Within DFT-HSE06, MnIrTe [F-43m, cubic] is found to have an elastic modulus C44 of 36.75 GPa, a maximum atom-resolved spin moment of 4.294 μB, a Poisson's ratio (Voigt–Reuss–Hill average) of 0.373, a vL (polycrystal) of 4.009 km/s, an aggregate shear-wave velocity VS of 1.803 km/s and a Debye temperature derived from elastic moduli of 224.8 K.
Within SevenNet-l3i5 (machine-learned potential), BaTa2S6 [P-31m, trigonal] is found to have an elastic modulus C44 of 9.30 GPa, a Poisson's ratio (Voigt–Reuss–Hill average) of 0.367, a vL (polycrystal) of 3.259 km/s, an aggregate shear-wave velocity VS of 1.494 km/s and a Debye temperature derived from elastic moduli of 167.8 K.
Within PET-OMat-S (machine-learned potential), PtAl4Sn [P4/mmm, tetragonal] is found to have an elastic modulus C44 of 12.04 GPa, a Poisson's ratio (Voigt–Reuss–Hill average) of 0.411, a vL (polycrystal) of 4.104 km/s, an aggregate shear-wave velocity VS of 1.598 km/s and a Debye temperature derived from elastic moduli of 198.0 K.
SbInS3 [R3c, rhombohedral] was studied in DFT-r2SCAN, where its elastic modulus C44 equals 5.74 GPa.